transition-state theory on rev-vdW-DF2//r2SCAN+rVV10 predicts that the reaction [C2H3O2]* + Ru(tmm)(CO)3 → [C2H3O2]Ru(tmm)(CO)2* + CO (Ru(tmm)(CO)3 = tricarbonyl(trimethylenemethane)ruthenium) at a full inhibitor layer of acetic acid (bound by AcOH + OH* → C2H3O2* + H2O; 4.1 per nm²), less one molecule per cell, on a-TiO2 (4.1 OH/nm²) (1.46 nm² slab cell, gas phase at 10 Pa) (remark: not checked against measurements; an unconfirmed saddle; one patch of a glass that a learned potential made; with estimated vibrations) has a log10 of the net rate per site in s⁻¹, ignoring competing reactions (150 °C) of -17.2, a log10 of the net rate per site in s⁻¹, ignoring competing reactions (250 °C) of -14.2 and a log10 of the net rate per site in s⁻¹, ignoring competing reactions (350 °C) of -12.1. LAK on r2SCAN geometries gives a Ga atom (bonded to 4 O; 3.14 Å from the defect) at an O vacancy (charge 0; the missing O was bonded to 2 Ga and 1 Zn; nearest metals Ga at 1.4 Å, Ga at 1.6 Å, Zn at 1.7 Å, Ga at 3.1 Å and Ga at 3.5 Å) in amorphous In-Ga-Zn oxide (In:Ga:Zn = 1:1:4) (remark: such values missed their lab check; a learned potential made the glass) a quadrupole coupling C_Q of ⁷¹Ga of 7.6 MHz. TASK gives an O vacancy in the near-interface region of SiO2 on polar-face GaN (0.7 Å into amorphous SiO2 from interface 1 (Ga face, (0001), of GaN), site bonded to 2 Ga + 1 Si) (remark: one site in one model; the same calculation in HSE06 missed its lab check) a transition level above valence band of GaN (+2/0) of 1.30 eV and a transition level above valence band of GaN (0/-1) of 2.76 eV. DLPNO-CCSD(T)/CBS//B3LYP-D4 plus ωB97M-V/SMD solvation gives the wet-etch step in which aqueous HF2⁻ breaks the B-O bond of the B2O3 cluster model B(OH)2-OB(OH)2 (3 additional explicit water molecules, 1 M etchant, associative mechanism) (remark: this method missed its lab check) a Gibbs energy barrier at 25 °C (largest rise from the reactants or any minimum reached first) of 57.5 kJ/mol and a log10 of the Eyring rate per bond in s⁻¹ (25 °C, 1 mol/L of etchant) of 2.7. scalar-relativistic PBE0 gives a two-atom system of uncharged O and F in free space (lowest electronic state found, relative to the separated-atom limit) (remark: not checked against measurements) an interaction energy (0.8 Å apart) of 22.64 eV, an interaction energy (0.9 Å apart) of 9.583 eV, an interaction energy (1 Å apart) of 2.882 eV, an interaction energy (1.1 Å apart) of -0.414 eV and an interaction energy (1.2 Å apart) of -1.874 eV. r2SCAN molecular dynamics predicts that a recoiling O atom in SiO2 (α-quartz structure, bonded to 2 Si, 180-atom cell at 0 K, kicked along [1 -0.75 -0.25 0.2], 66° from pointing at a bonded neighbour, on a line that passes 1.4 Å from the O atom 3.0 Å ahead, one trajectory after a recoil of 17.2 eV) (remark: may be off, as a trajectory didn't conserve energy well) has a potential energy over the perfect crystal's (at 29 fs) of 12.51 eV, a potential energy over the perfect crystal's (at 41.4 fs) of 13.85 eV, a potential energy over the perfect crystal's (at 64.2 fs) of 11.46 eV, a potential energy over the perfect crystal's (at 94.18 fs) of 12.41 eV, a potential energy over the perfect crystal's (at 138.39 fs) of 12.02 eV and a potential energy over the perfect crystal's (at 207.98 fs) of 11.69 eV. HSE06 hybrid DFT predicts that P on O's site in InGaZnO4 (space group P2/m) (Ga and Zn ordered in rows, charge +2, spin 1/2, on the O site with 2 Ga and 2 Zn at a mean 2.03 Å, about C1 symmetry, nucleus: O with 1 Ga at 1.97 Å and 3 In at 2.18 to 2.38 Å, 2.73 Å from the atom with the most spin) (remark: this charge is never the stable one) has a principal ¹⁷O hyperfine value (smallest in size) of -5.57 MHz, a principal ¹⁷O hyperfine value (middle in size) of -5.88 MHz, a principal ¹⁷O hyperfine value (largest in size) of -30.6 MHz and a core-polarization part of the isotropic ¹⁷O hyperfine coupling of 6.75 MHz. LAK on r2SCAN geometries predicts that an O atom (bonded to 3 Ga; 3.16 Å from the defect) at an O vacancy holding two H (charge +2; as one H on metal and a hydroxyl; the missing O was bonded to 3 Ga; nearest metals Ga at 1.6 Å, Ga at 2.0 Å, Ga at 2.7 Å, Ga at 3.4 Å and Ga at 3.4 Å) in amorphous Ga-Zn oxide (Ga:Zn = 2:1) (remark: such values missed their lab check; a learned potential made the glass; includes a lasting rearrangement of the glass) has a quadrupole coupling C_Q of ¹⁷O of 4.95 MHz.